Within ωB97M-V//ωB97X-D3(BJ), an intermediate of the gas-phase oxygen transfer Ru(CO)3 + N2O → RuO(CO)3 + N2 (singlet, in which the incoming O or N is bound to a CO's carbon, off the path) (remark: not checked against measurements) is found to have an enthalpy relative to the separated reactants at 298 K of -360.3 kJ mol⁻¹.